Computed values

transition state in the aqueous cleavage of the Si-H bond of SiH2(GeH3)-H (a cluster model of SiGe) by water (helped by H3PO4), 3 further explicit waters, etchant at 1 mol/L, direct path with no adduct; at this point: Si-O forms, Si-H breaks and 4 H transfers by ωB97M-V/SMD//B3LYP-D4 -> Si-H Wiberg bond order (bond to the leaving group) 0.38, intrinsic atomic orbital charge on the central Si 0.67 e, intrinsic atomic orbital charge on the leaving H -0.20 e, Si-O Wiberg bond order (forming bond) 0.37
aqueous-phase [Sr(C3H2O4)(H2O)7], square antiprismatic, singlet, ligand bound by 1 carboxyl O; ligand, in any protonation state: malonate by ωB97M-V/SMD//B3LYP-D4 with 12 explicit outer waters -> total intrinsic atomic orbital charge on the outer waters 0.05 e
alpha-aluminium oxide, rhenium-for-aluminum substitution (Re_Al), charge -1, spin 1/2, about C1 symmetry, nucleus: Al with 6 O at 1.81 to 1.99 Å, 3.51 Å from the atom with the most spin by HSE06 (remark: the isotropic part lacks core polarization) -> principal ²⁷Al hyperfine value (smallest in size) 5.86 MHz, principal ²⁷Al hyperfine value (middle in size) 5.97 MHz, principal ²⁷Al hyperfine value (largest in size) 8.31 MHz
gaseous SnMe3F, name: fluorotrimethyltin by binary-encounter-Bethe (BEB) theory on G0W0 levels//ωB97X-D3(BJ) (remark: this method missed its lab check) -> peak total electron-impact ionization cross section 14.4 Å²
4H-SiC (space group P63mc), Mg on Si's site next to interstitial F, 4H polytype, charge +1, spin 1, on the quasi-cubic site of Si, about Cs symmetry, nucleus: Si with 4 C at 1.85 to 1.95 Å and 1 Mg at 2.58 Å, 1.87 Å from the atom with the most spin, mean of 2 alike by PBEsol on HSE06 geometries (remark: the isotropic part lacks core polarization) -> isotropic ²⁹Si hyperfine coupling a 8.56 MHz, axial ²⁹Si hyperfine coupling b (A∥ = a + 2b) -0.39 MHz
gaseous SeHBr, name: bromohydridoselenium by G0W0@ωB97X-D3(BJ)//ωB97X-D3(BJ) -> binding energy of occupied level 1 (counted from the highest, with levels of like energy grouped) 9.3 eV, binding energy of occupied level 2 (counted from the highest, with levels of like energy grouped) 11.0 eV, binding energy of occupied level 3 (counted from the highest, with levels of like energy grouped) 11.9 eV, binding energy of occupied level 4 (counted from the highest, with levels of like energy grouped) 12.9 eV, binding energy of occupied level 5 (counted from the highest, with levels of like energy grouped) 14.6 eV
SiHCl3* ⟶ SiHCl2* + Cl* on a 8.9 nm⁻² Cl-precovered, Si-terminated Mo3Si(110) surface, surface cell area 1.35 nm² by RPBE//rev-vdW-DF2 (remark: the saddle has no imaginary mode on a rigid slab; the surface itself rearranges; the layer rearranges into a higher form than its reference, and a lower one may exist; DFT didn't follow the whole path; the saddle is mainly another motion than the bond's breaking; the reactant is unbound in this method, so this means little) -> activation barrier from the adsorbed reactant 4.89 eV
substrate-free Hf0.5Zr0.5O2 film with a thickness of 6 cation layers, cut parallel to the (001) plane of the polar Pca21 crystal, P along c, Hf/Zr alternating planes, 1×2, +P face capped with 2 OH⁻ and −P face with 2 H⁺, 2×Dy_Hf and 1×V_O per 53 Å² cell, dopants in the topmost cation layer at the OH⁻-capped +P face by r2SCAN on r2SCAN+rVV10 geometries (remark: the same calculation in r2SCAN+rVV10 missed its lab check; includes a lasting rearrangement of the host; includes the doped film's leaving its phase with the dopants in the middle; includes a move of the O vacancy to the surface with the dopants in the middle) -> segregation energy from the film's middle (negative if favorable) 0.105 eV per Dy
TiC (space group Fm-3m), P trapped at a vacancy of Ti, P next to 4 C, host C displaced off the lattice sites, including the vacancy's formation, P taken from PH3 with release of H2, removed Ti referred to the pure element by r2SCAN (remark: not checked against measurements) -> solution energy (without zero-point energy) 5.15 eV, solution energy (with zero-point energy) 5.00 eV
N on O's site near the interface of amorphous Al2O3 on amorphous In3GaZn2O8, 0.1 Å into the amorphous In3GaZn2O8 from interface 1 by r2SCAN (remark: one site in one model; the glass itself may hold the carrier; includes a wider rearrangement of the stack; an unsure charge correction; its depth differs with its charge; the same calculation in HSE06 missed its lab check) -> transition level above valence band of amorphous In3GaZn2O8 (+5/+4) 0.21 eV, transition level above valence band of amorphous In3GaZn2O8 (+4/+3) 1.12 eV, transition level above valence band of amorphous In3GaZn2O8 (+4/-1) 1.08 eV, transition level above valence band of amorphous In3GaZn2O8 (+3/-1) 1.07 eV
H2O(ads) → OH(ads) + H(ads) on Mo(321) at a PhEt precoverage of 1.2 nm⁻², 1.67 nm² cell, PhEt: ethylbenzene by harmonic transition-state theory on r2SCAN+rVV10//rev-vdW-DF2 (remark: the same calculation in rev-vdW-DF2 missed its lab check on clean surfaces' barriers; any barrier to entering the layer is left out) -> log10 of the reaction probability per collision from the gas (300 °C, if the layer doesn't block it) 0.0
α-quartz silicon dioxide (space group P3221, trigonal), complex of a lithium interstitial defect and a zirconium-for-silicon substitution (Li_i–Zr_Si), total magnetic moment 0 μB for q = +1 and 1 μB for q = 0 by HISS (remark: such values missed their lab check) -> vertical emission energy if radiative (electron capture at charge +1) 0.83 eV, vertical photoionization energy (electron release from charge 0) 3.49 eV, vertical emission energy if radiative (hole capture at charge 0) 5.48 eV, vertical photoionization energy (hole release from charge +1) 8.14 eV
cobalt disilicide (space group Fm-3m, cubic), self-supporting film (orientation (100), thickness 1.24 nm), 9-atomic-layer slab, Si termination on both surfaces, ordered O overlayer adsorbed on the upper one at a coverage of 7.1 atoms/nm², 300 K, current ∥ [011] by RPBE on rescaled r2SCAN geometries (remark: not checked against measurements) -> ballistic conductance per width 8.92 G₀/nm, ballistic conductance per cross-sectional area 0.550 ×10¹⁵ S/m², ratio to the bulk's ballistic conductance per area 0.703, ratio to the bulk's conductivity (at the same constant relaxation time) 0.488, share of the ballistic conductance in the majority spin channel 54 %, ratio to the clean film's ballistic conductance (along the same crystal direction) 0.657
Ir(CH2CH)(C2H4)(acac)/Ir(100) adsorption system, acac: acetylacetonate by rev-vdW-DF2 -> shortest bond from adsorbate Ir to surface Ir 2.60 Å, shortest bond from adsorbate C to surface Ir 2.06 Å, shortest bond from adsorbate O to surface Ir 2.00 Å, longest Ir-C bond length within the adsorbate 2.19 Å, longest C-C bond length within the adsorbate 1.52 Å, Ir-O bond length within the adsorbate 2.35 Å
amorphous In-Zn mixed oxide with a molar In-to-Zn ratio of 2:1, Zn atom (bonded to 4 O; 2.73 Å from the defect) at interstitial H (charge -1; as a hydroxyl; nearest metals In at 2.4 Å, In at 2.6 Å, Zn at 2.7 Å, Zn at 2.7 Å and In at 2.8 Å) by r2SCAN (remark: such values missed their lab check; a learned potential made the glass; it may ionize in a larger cell; metals trap two of the electrons, and in HSE06 such forms are almost never as stable as charge +1) -> quadrupole coupling C_Q of ⁶⁷Zn 20.4 MHz, field-gradient asymmetry η 0.32
a Si vacancy near the interface of Si2N2O on Si(001), 0.9 Å into the Si from interface 1, at a site bonded to 2 N + 2 Si by HISS (remark: one site in one model; a nearby site is lower; a lower state of another sort isn't counted; includes a wider rearrangement of the stack; the carrier is trapped on other atoms nearby; its rebonding leaves an atom further out short of a bond; the same calculation in HSE06 missed its lab check) -> transition level above valence band of Si (+2/+1) 0.34 eV, transition level above valence band of Si (+1/0) 0.63 eV, transition level above valence band of Si (0/-1) 1.16 eV
first transition structure for H3O⁺-assisted scission of the In-O bond of InCl2(H2O)-OIn(OH)2(H2O), a molecular model of In2O3, by HF in water, 3 further explicit waters, etchant at 1 mol/L, its parts already together, a path on which the metal first binds the new group; at this point: In-F forms by B3LYP-D4/C-PCM -> In-O distance (bond to the leaving group) 2.122 Å, magnitude of the imaginary frequency 98 cm-1, In-F distance (forming bond) 2.830 Å, angle between the forming bond and the bond to the leaving group 75 degrees
an O vacancy with added 2 F near the interface of monoclinic HfO2(001) on amorphous SiO2, 0.5 Å into the monoclinic HfO2 from interface 2 by HISS (remark: one site in one model; includes a wider rearrangement of the stack; not checked against measurements) -> binding energy (positive if bound) relative to 2 free F atoms (charge 0 before and after) 12.85 eV, binding energy (positive if bound) relative to 2 free F atoms (Fermi level at the VBM of monoclinic HfO2) 5.08 eV, binding energy (positive if bound) relative to 2 free F atoms (Fermi level at mid-gap of monoclinic HfO2) 11.60 eV, binding energy (positive if bound) relative to 2 free F atoms (Fermi level at the CBM of monoclinic HfO2) 12.19 eV
hydroxylated wurtzite ZnO(0001), with 5.6 bridging OH per nm², N atom (in C4H12GaN2; bonded to 2 C and Ga, and to Zn of the surface) of the adsorbed product of the step O-H* + Ga(NMe2)3 → O-Ga(NMe2)2* + HNMe2, coverage 0.92 per nm² by r2SCAN+rVV10 (remark: the slab has an unscreened polarization field; the product may have lower forms) -> shortest bond length N-C 1.46 Å, longest bond length N-C 1.47 Å, bond length N-Ga 2.00 Å, bond length N-Zn (to the surface) 2.03 Å, height above the adsorbate-free surface's top heavy atom 0.9 Å
monoclinic hafnium dioxide, complex of a titanium-for-hafnium substitution and an indium-for-hafnium substitution (Ti_Hf–In_Hf), charge 0, spin 1/2, about C1 symmetry, nucleus: Ti with 7 O at 1.89 to 2.27 Å, part of the defect, 2.05 Å from the atom with the most spin by DD-PBE0 on HSE06 geometries (remark: a lower, rearranged state exists) -> net spin on the atom (in its Voronoi cell) -0.034 electrons
GaN(0001) with 75% of the surface Ga atoms terminated by NH2 and 25% by NH3, after replacement of 5.7 NH2/nm² with Cl, 1.05 nm² surface cell by r2SCAN+rVV10 (remark: the polar slab has an unscreened field) -> number of broken back bonds in the cell 0
amorphous Ga2O3, O atom (bonded to 3 Ga; 3.25 Å from the defect) at interstitial H (charge +1; as a hydroxyl; nearest metals Ga at 2.4 Å, Ga at 2.5 Å, Ga at 2.8 Å, Ga at 3.0 Å and Ga at 3.1 Å) by LAK on r2SCAN geometries (remark: such values missed their lab check; a learned potential made the glass; includes a lasting rearrangement of the glass) -> quadrupole coupling C_Q of ¹⁷O 5.10 MHz
diffusion of the pair of substitutional B and a vacancy on Si sites along the (101) twin boundary in C54 TiSi2, taking a as the shortest and c as the longest cell axis by RPBE (remark: not checked against measurements) -> migration barrier (along [010]) 1.77 eV, migration barrier (along [-101]) 1.48 eV, migration barrier in the easiest direction minus the bulk's 0.61 eV, migration barrier in the easiest direction minus the bulk's, plus the segregation energy -0.76 eV
zinc-blende SiGe (space group F-43m, cubic), vanadium interstitial defect, an ordered alloy, charge 0, spin 1/2, about C3v symmetry, nucleus: Si with 4 Ge at 2.39 to 2.40 Å, 4.6 Å from the atom with the most spin, mean of 6 alike by DD-PBE0 on HSE06 geometries (remark: the ground state is unsure; the isotropic part lacks core polarization) -> isotropic ²⁹Si hyperfine coupling a 8.78 MHz, axial ²⁹Si hyperfine coupling b (A∥ = a + 2b) 0.25 MHz
aluminium nitride, complex of a carbon-for-nitrogen substitution and a carbon-for-nitrogen substitution (C_N–C_N), charge +3, spin 1/2, about Cs symmetry, nucleus: N with 4 Al at 1.85 to 1.90 Å, 3.33 Å from the atom with the most spin by HSE06 -> isotropic ¹⁴N hyperfine coupling a 4.56 MHz, axial ¹⁴N hyperfine coupling b (A∥ = a + 2b) 1.32 MHz, quadrupole coupling eQVzz/h of ¹⁴N -0.20 MHz, field-gradient asymmetry η 0.48, net spin on the atom (in its Voronoi cell) 0.024 electrons, net s spin on the atom (in its PAW sphere) 0.002 electrons
gaseous Pt(CO)3(PMe3), name: tricarbonyl(trimethylphosphine)platinum by binary-encounter-Bethe (BEB) theory on Hartree-Fock orbitals with an ωB97M-V threshold (remark: not checked against measurements) -> total electron-impact ionization cross section at 50 eV 22.7 Å², total electron-impact ionization cross section at 70 eV 24.7 Å², total electron-impact ionization cross section at 100 eV 24.6 Å², total electron-impact ionization cross section at 200 eV 20.2 Å², total electron-impact ionization cross section at 500 eV 12.2 Å², total electron-impact ionization cross section at 1000 eV 7.47 Å²
low-density amorphous InGaZnO4 (5.24 g/cm³), O atom (neighbours Zn at 1.93 Å (which has 3 O), In at 2.11 Å (5 O), In at 2.14 Å (5 O); 3.42 Å from the defect) at an O vacancy (charge +2; the missing O was bonded to 2 Ga and 1 Zn; nearest metals Ga at 2.2 Å, Zn at 2.3 Å, Ga at 2.6 Å, Zn at 3.0 Å and Ga at 3.3 Å) by r2SCAN with half a core hole (remark: such values missed their lab check; a learned potential made the glass; the structure isn't a minimum in HSE06; includes a lasting rearrangement of the glass) -> shift of the onset of the O K-edge absorption (relative to the same atom without the defect) -0.50 eV, shift of the centroid of the O K-edge absorption (relative to the same atom without the defect) 0.16 eV
wurtzite GaN with Mg on 16.7% of the cation sites and Sn on 16.7% of the cation sites, stress-free, one quasi-random Ga32Mg8Sn8N48 cell by LDA (remark: not checked against measurements) -> longitudinal sound speed along c at open circuit 7.48 km/s
amorphous In-Ga oxide (In:Ga = 1:5), Ga atom (bonded to 4 O; 3.24 Å from the defect) at interstitial H (charge +1; as a hydroxyl; nearest metals Ga at 2.4 Å, Ga at 2.6 Å, Ga at 2.9 Å, Ga at 2.9 Å and In at 3.1 Å) by HSE06 on r2SCAN geometries (remark: such values missed their lab check; a learned potential made the glass; includes a lasting rearrangement of the glass) -> quadrupole coupling C_Q of ⁷¹Ga 19.0 MHz
excess carbon atom in a-W36Si14N50, single periodic cell, highest barrier point of the easiest cell-spanning diffusion path, surrounded by N at 1.29 Å, W at 2.18 Å, W at 2.28 Å, static energies without ZPE by r2SCAN (remark: not checked against measurements; the glass itself settled at a site, which makes this unsure; the glass itself settled at a saddle, which makes this unsure; a most stable site has a host atom moved to another place, and a lower one may have been missed; for H in metallic glasses such barriers are mostly above the measured ones; a learned potential made the glass) -> activation energy of diffusion 3.21 eV
amorphous In-Ga-Zn-O (In:Ga:Zn = 5:1:6), O atom (neighbours Ga at 1.86 Å (which has 4 O), Ga at 1.92 Å (3 O), In at 2.11 Å (6 O); 3.03 Å from the defect) at an O vacancy with one H 2.7 Å away (charge -1; as H on metal; the missing O was bonded to 1 In, 1 Ga and 1 Zn; the metals nearest to the vacant site are Ga at 1.6 Å, Zn at 1.7 Å, In at 2.3 Å, Zn at 3.2 Å and Zn at 3.7 Å) by LAK on r2SCAN geometries (remark: such values missed their lab check; a learned potential made the glass; it may ionize in a larger cell; metals trap two of the electrons, and in HSE06 such forms are almost never as stable as charge +1) -> quadrupole coupling C_Q of ¹⁷O 4.89 MHz, field-gradient asymmetry η 0.43
amorphous In-Ga-Zn-O (In:Ga:Zn = 2:3:1), Zn atom (bonded to 5 O; 2.85 Å from the defect) at interstitial H (charge +1; as a hydroxyl; nearest metals Ga at 2.4 Å, Ga at 2.5 Å, Ga at 2.6 Å, In at 2.8 Å and Zn at 2.8 Å) by LAK on r2SCAN geometries (remark: such values missed their lab check; a learned potential made the glass; the sign means little, as η is near 1) -> quadrupole coupling C_Q of ⁶⁷Zn 12.5 MHz